Calculated properties

| Crystal | Case | Method | Remark | ¹⁷O NMR quadrupolar coupling parameter C_Q [MHz] |
|---|---|---|---|---|
| low-density amorphous InGaZnO4 (4.75 g/cm³) | O atom (bonded to 1 In, 1 Ga and 2 Zn at 1.91 to 2.17 Å), defect-free quenched configuration #4 | HSE06 on r²SCAN geometries | such values missed their lab check; a learned potential made the glass | 3.38 |